Calculated properties

r2SCAN+rVV10 with HSE06 band edges predicts that a GeBi2Te4/phosphorene heterobilayer has a ΔEc (GeBi2Te4 relative to phosphorene) of -0.970 eV. r2SCAN+rVV10 with HSE06 band edges gives a TeO2/BiITe heterobilayer a ΔEc (TeO2 relative to BiITe) of 1.794 eV. r2SCAN+rVV10 with HSE06 band edges predicts that a PbI2/WSeTe heterobilayer has a ΔEc (PbI2 relative to WSeTe) of -1.154 eV. r2SCAN+rVV10 with HSE06 band edges predicts that a WSTe/PbI2 heterobilayer has a ΔEc (WSTe relative to PbI2) of 1.351 eV. r2SCAN+rVV10 with HSE06 band edges gives a HfNCl/BiITe heterobilayer a ΔEc (HfNCl relative to BiITe) of 0.621 eV. r2SCAN+rVV10 with HSE06 band edges gives a Bi2Te2Se/ZrS3 heterobilayer a ΔEc (Bi2Te2Se relative to ZrS3) of -0.488 eV. r2SCAN+rVV10 with HSE06 band edges gives a SnSe2/PbI2 heterobilayer a ΔEc (SnSe2 relative to PbI2) of -0.693 eV. r2SCAN+rVV10 with HSE06 band edges gives a ZnPS3/PbI2 heterobilayer a ΔEc (ZnPS3 relative to PbI2) of 0.981 eV. r2SCAN+rVV10 with HSE06 band edges gives BiTeI on MoS2 a ΔEc (BiTeI relative to MoS2) of -1.173 eV. r2SCAN+rVV10 with HSE06 band edges predicts that a MoO3/HfSe3 heterobilayer (remark: unreliable, as it has next to no gap) has a ΔEc (MoO3 relative to HfSe3) of -0.624 eV. r2SCAN+rVV10 with HSE06 band edges gives a PbI2/ZrNBr heterobilayer a ΔEc (PbI2 relative to ZrNBr) of 0.106 eV.